Simulation summary

## HF₂⁻-induced splitting of Sc(OH)₂(H₂O)-OSc(OH)₂(H₂O) (Sc₂O₃ model cluster) at its Sc–O bond under aqueous conditions, 3 further explicit waters, etchant at 1 mol/L, a path on which the metal first binds the new group
ωB97M-V/SMD//B3LYP-D4 results
remark: this method missed its lab check; includes the metal's uptake of water; the metal may hold too few waters; forms with a further bridge, which can be much lower, were left out
electronic energy of the reactant complex relative to the separated reactants: -149.7 kJ/mol
electronic energy of the first transition state relative to the separated reactants (Sc-F forms): -133.5 kJ/mol
electronic energy of the first intermediate relative to the separated reactants (with the bond whole and a new group other than water on the metal): -214.6 kJ/mol
electronic energy of the second transition state relative to the separated reactants (Sc-F forms): -170.5 kJ/mol
electronic energy of the second intermediate relative to the separated reactants (with the bond whole and a new group other than water on the metal): -238.8 kJ/mol
electronic energy of the third transition state relative to the separated reactants (2 H transfers): -181.2 kJ/mol